We ran transition-state theory on rev-vdW-DF2//r²SCAN+rVV10 on the reaction O-[C3H9Si]* + MoCl5 → O-MoCl4* + [C3H9Si]Cl at a full inhibitor layer of (dimethylamino)trimethylsilane (bound by SiMe3(NMe2) + H* → SiC3H9* + C2H7N; 0.7 per nm²) on methylated amorphous SiO2 (a model of SiOCH), with 2.8 Si-CH3 and 1.4 OH per nm² (1.45 nm² cell, gas at 10 Pa) (remark: not checked against measurements; one patch of a glass that a learned potential made; the slab may have a lower form; with estimated vibrations) and found that its Arrhenius activation energy of the reaction from the adsorbed state (400 °C) is 1.77 eV, its log10 of the rate constant of the reaction from the adsorbed state in s⁻¹ (400 °C) is -1.5, its log10 of the reverse rate constant in s⁻¹ (400 °C) is -1.3 and its log10 of the reaction probability per collision (400 °C) is -15.6. When the reaction Ru(EtCp)2 → C14H17Ru* + H* (by C-H scission; Ru(EtCp)2 = bis(ethylcyclopentadienyl)ruthenium) at a full inhibitor layer of N,N-dimethylaniline (bound by PhNMe2 → C8H10N* + ½ H2; 1.9 per nm²) on bare Ru(0001) surface (1.57 nm² cell, gas at 10 Pa) is calculated with transition-state theory on optB88-vdW//r²SCAN+rVV10 (remark: not checked against measurements; with estimated vibrations), the Arrhenius activation energy of the reaction from the adsorbed state (250 °C) is 1.44 eV, the log10 of the rate constant of the reaction from the adsorbed state in s⁻¹ (250 °C) is -1.1, the log10 of the reverse rate constant in s⁻¹ (250 °C) is 10.9 and the log10 of the reaction probability per collision (250 °C) is -11.0.